Calculated properties

At the r2SCAN+rVV10 level, the free-standing (110) film of zinc blende ZnO (F-43m) that is 10 cation layers thick (4.5 × 4.5 × 4.5 Å cell setting, 2×2 lateral supercell, uptake of 6 H2O per 58 Å² of each surface) (remark: not checked against measurements) shows an energy with respect to bulk wurtzite (P63mc) and gas-phase H2O at 0 K of -111.2 meV per cation and a polymorph energy of the parent crystal versus bulk wurtzite (P63mc) of 17.1 meV per cation.